Calculated properties

Task: estimate the r2SCAN + T-matrix and Boltzmann transport result for the point defect N_O in monoclinic HfO2 (O3c site, q = +4, 1 unpaired e⁻, off-site N (interstitial-like, next to a vacancy), no phonon–free-carrier scattering, nd = 1×10^20 cm⁻³, orientation-averaged) (remark: this method missed its lab check on dopants that give free carriers; leaves out scattering by the defect's spin or reorientation; the host's anharmonic force constants fit less well than usual).
Answer: κL (300 K, defect mass perturbation only) 13.0 W/(m·K)

Q: What does PBEsol (partly with r2SCAN force constants) + T-matrix and Boltzmann transport give for the point defect Fe_i in wurtzite GaN (1 × 10^20 defects per cm^3, each with charge +2 and 4 unpaired electrons, no phonon scattering by free carriers) (remark: the same calculation in r2SCAN missed its lab check on dopants that give free carriers; the defect's scattering is probably a little low; leaves out scattering by the defect's spin or reorientation)?
A: The 300 K lattice thermal conductivity k⊥c is 90.9 W/(m·K) and the lattice thermal conductivity along the c axis at room temperature is 87.6 W/(m·K).

Task: estimate the r2SCAN + T-matrix and Boltzmann transport result for the point defect Cl_Sb in zinc-blende AlSb (neutral, off-site Cl, vacancy–interstitial-like, defect concentration 1×10²⁰ cm⁻³) (remark: this method missed its lab check).
Answer: κL (300 K, defect mass perturbation only) 34.5 W/(m·K) and phonon thermal conductivity at room temperature with defect-induced force-constant changes but no mass difference 14.6 W/(m·K)

Q: What does HSE06 (partly with r2SCAN force constants) + T-matrix and Boltzmann transport give for the point defect Hf_In in hexagonal InN (charge state +1, free-carrier scattering neglected, defect concentration 1 × 10²⁰ cm⁻³, directionally averaged) (remark: the same calculation in r2SCAN missed its lab check on dopants that give free carriers; the defect's scattering is probably a little low)?
A: The phonon thermal conductivity at room temperature with defect-induced force-constant changes but no mass difference is 98.7 W/(m·K).

Task: estimate the PBEsol (partly with r2SCAN force constants) + T-matrix and Boltzmann transport result for the point defect Ni_In in bixbyite In2O3 (S6 In site, charge state -1, 2 unpaired electrons, phonon scattering by free carriers neglected, 1e20 cm⁻³ defects) (remark: the same calculation in r2SCAN missed its lab check on dopants that give free carriers; the defect's scattering is probably a little low; leaves out scattering by the defect's spin or reorientation).
Answer: lattice thermal conductivity at room temperature with a boundary scattering length of 20 nm 3.48 W/(m·K), lattice thermal conductivity at room temperature with a boundary scattering length of 100 nm 5.82 W/(m·K) and lattice thermal conductivity at room temperature with a boundary scattering length of 1000 nm 9.81 W/(m·K)

Q: What does HSE06 (partly with r2SCAN force constants) + T-matrix and Boltzmann transport give for the point defect Ru_Al in wurtzite AlN (1 × 10^20 defects per cm^3, each with charge -2 and 3 unpaired electrons, no phonon scattering by free carriers) (remark: the same calculation in r2SCAN missed its lab check on dopants that give free carriers; the defect's scattering is probably a little low; leaves out scattering by the defect's spin or reorientation)?
A: The 300 K lattice thermal conductivity k⊥c is 110 W/(m·K) and the lattice thermal conductivity along the c axis at room temperature is 111 W/(m·K).

Task: estimate the PBEsol (partly with r2SCAN force constants) + T-matrix and Boltzmann transport result for the point defect W_Ge in argutite (GeO2) (defects of charge +2 at 1 × 10²⁰ cm⁻³, no scattering by free electrons or holes) (remark: the same calculation in r2SCAN missed its lab check on dopants that give free carriers; the defect's scattering is probably a little low; rough, as a distortion around the defect is nearly unstable).
Answer: 300 K lattice thermal conductivity k⊥c 25.7 W/(m·K) and lattice thermal conductivity along the c axis at room temperature 42.6 W/(m·K)

Task: estimate the HSE06 (partly with r2SCAN force constants) + T-matrix and Boltzmann transport result for the point defect Se_O in alpha-Al2O3 (q = +4, Se relaxed into a vacancy–Se_i-like complex, phonon–electron scattering omitted, n_def = 1 × 10^20 cm^-3, directional avg.) (remark: the same calculation in r2SCAN missed its lab check on dopants that give free carriers; the defect's scattering is probably a little low).
Answer: phonon thermal conductivity at room temperature with defect-induced force-constant changes but no mass difference 24.4 W/(m·K)

Task: estimate the r2SCAN + T-matrix and Boltzmann transport result for the point defect Re_C in 4H-SiC (4H polytype, C k site, charge state +3, Re relaxed off-site, free-carrier scattering neglected, directionally averaged) (remark: this method missed its lab check on dopants that give free carriers; the defect's scattering is probably a little low; rough, as it's largely extrapolated to long waves).
Answer: lattice thermal conductivity at room temperature for a defect concentration of 1 × 10²¹ cm⁻³ 29.2 W/(m·K)

Q: What does HSE06 (partly with r2SCAN force constants) + T-matrix and Boltzmann transport give for the point defect N_O in α-Ga2O3 (q = +5, N relaxed into a vacancy–N_i-like complex, phonon–electron scattering omitted, n_def = 1 × 10^20 cm^-3, directional avg.) (remark: the same calculation in r2SCAN missed its lab check on dopants that give free carriers; the defect's scattering is probably a little low)?
A: The lattice thermal conductivity at room temperature with a boundary scattering length of 20 nm is 4.20 W/(m·K), the lattice thermal conductivity at room temperature with a boundary scattering length of 100 nm is 5.60 W/(m·K) and the lattice thermal conductivity at room temperature with a boundary scattering length of 1000 nm is 7.73 W/(m·K).

Q: What does r2SCAN + T-matrix and Boltzmann transport give for the point defect Hf_Ga in GaSb-I (defects of charge +1 at 1 × 10²⁰ cm⁻³, no scattering by free electrons or holes) (remark: this method missed its lab check on dopants that give free carriers)?
A: The κL (300 K, defect mass perturbation only) is 22.0 W/(m·K).

Q: What does PBEsol (partly with r2SCAN force constants) + T-matrix and Boltzmann transport give for the point defect H_N in c-BN (charge q = 0, with off-site relaxation of H, n_def = 1×10²⁰ cm⁻³) (remark: the same calculation in r2SCAN missed its lab check; from a small supercell, whose images affect the defect strongly; rough, as a distortion around the defect is nearly unstable)?
A: The κL (300 K, defect mass perturbation only) is 754 W/(m·K) and the phonon thermal conductivity at room temperature with defect-induced force-constant changes but no mass difference is 293 W/(m·K).

Task: estimate the r2SCAN + T-matrix and Boltzmann transport result for the point defect Nb_In in zinc-blende InAs [No. 216] (+1 charge state with 1 unpaired e⁻, excluding scattering by free carriers) (remark: this method missed its lab check on dopants that give free carriers; the defect's scattering is probably a little low; leaves out scattering by the defect's spin or reorientation; the host's gap nearly or wholly closes in this functional; sensitive to a small gap between the defect's levels).
Answer: κL at room temperature with 1 × 10¹⁷ defects/cm³ 24.2 W/(m·K), phonon heat conductivity for 1 × 10¹⁸ defects per cubic centimetre at room temperature 23.9 W/(m·K), κ_lat(300 K) at a defect concentration of 1×10¹⁹ cm⁻³ 22.1 W/(m·K), κ_latt(300 K) at a defect concentration of 1×10²⁰ cm⁻³ 14.9 W/(m·K) and lattice thermal conductivity at room temperature for a defect concentration of 1 × 10²¹ cm⁻³ 7.06 W/(m·K)

Task: estimate the r2SCAN + T-matrix and Boltzmann transport result for the point defect C_Zn in zinc-blende ZnSe (defect conc. 1E20/cm³, charge 0) (remark: this method missed its lab check).
Answer: lattice thermal conductivity at room temperature with a boundary scattering length of 20 nm 3.23 W/(m·K), lattice thermal conductivity at room temperature with a boundary scattering length of 100 nm 5.36 W/(m·K) and lattice thermal conductivity at room temperature with a boundary scattering length of 1000 nm 7.75 W/(m·K)

Q: What does r2SCAN + T-matrix and Boltzmann transport give for the point defect Cr_Mg in cubic magnesium oxide (MgO) [No. 225] (uncharged, 4 unpaired e⁻) (remark: this method missed its lab check; leaves out scattering by the defect's spin or reorientation; may not be converged in the phonon mesh)?
A: The κL at room temperature with 1 × 10¹⁷ defects/cm³ is 53.7 W/(m·K), the phonon heat conductivity for 1 × 10¹⁸ defects per cubic centimetre at room temperature is 53.4 W/(m·K), the κ_lat(300 K) at a defect concentration of 1×10¹⁹ cm⁻³ is 51.1 W/(m·K), the κ_latt(300 K) at a defect concentration of 1×10²⁰ cm⁻³ is 40.9 W/(m·K) and the lattice thermal conductivity at room temperature for a defect concentration of 1 × 10²¹ cm⁻³ is 21.1 W/(m·K).

Q: What does PBEsol (partly with r2SCAN force constants) + T-matrix and Boltzmann transport give for the point defect C_In in zinc-blende InP (q = -1, C relaxed off-site, no electron–phonon scattering) (remark: the same calculation in r2SCAN missed its lab check on dopants that give free carriers; the defect's scattering is probably a little low; rough, as its electronic state depends on the k-points; the force constants are rough)?
A: The κL at room temperature with 1 × 10¹⁷ defects/cm³ is 50.8 W/(m·K), the phonon heat conductivity for 1 × 10¹⁸ defects per cubic centimetre at room temperature is 47.8 W/(m·K), the κ_lat(300 K) at a defect concentration of 1×10¹⁹ cm⁻³ is 34.0 W/(m·K), the κ_latt(300 K) at a defect concentration of 1×10²⁰ cm⁻³ is 16.0 W/(m·K) and the lattice thermal conductivity at room temperature for a defect concentration of 1 × 10²¹ cm⁻³ is 6.63 W/(m·K).

Q: What does HSE06 (partly with r2SCAN force constants) + T-matrix and Boltzmann transport give for the point defect Ag_In in rhombohedral zinc indium gallium oxide (ZnInGaO4) [No. 160] (ordered structure, neutral defect, 2 unpaired electrons, defect concentration 1 × 10²⁰ cm⁻³, directionally averaged) (remark: the same calculation in r2SCAN missed its lab check; leaves out scattering by the defect's spin or reorientation; the change in the bonds probably reaches beyond the atoms calculated; the real, disordered material conducts heat much less well)?
A: The κL (300 K, defect mass perturbation only) is 24.6 W/(m·K) and the phonon thermal conductivity at room temperature with defect-induced force-constant changes but no mass difference is 23.4 W/(m·K).

Task: estimate the HSE06 (partly with r2SCAN force constants) + T-matrix and Boltzmann transport result for the point defect In_Zn in cubic zinc telluride (ZnTe) [No. 216] (defects of charge +1 at 1 × 10²⁰ cm⁻³, no scattering by free electrons or holes) (remark: the same calculation in r2SCAN missed its lab check on dopants that give free carriers; the defect's scattering is probably a little low; the change in the bonds probably reaches beyond the atoms calculated).
Answer: phonon thermal conductivity at room temperature with defect-induced force-constant changes but no mass difference 17.1 W/(m·K)

Q: What does r2SCAN + T-matrix and Boltzmann transport give for the point defect Au_Zn in zincite (ZnO) (off-centre Au configuration, q = +1, n_def = 1 × 10^20 cm^-3, phonon–electron scattering omitted, directional avg.) (remark: this method missed its lab check on dopants that give free carriers; the defect's scattering is probably a little low; sensitive to a small gap between the defect's levels)?
A: The lattice thermal conductivity at room temperature with a boundary scattering length of 20 nm is 8.67 W/(m·K), the lattice thermal conductivity at room temperature with a boundary scattering length of 100 nm is 14.2 W/(m·K) and the lattice thermal conductivity at room temperature with a boundary scattering length of 1000 nm is 19.7 W/(m·K).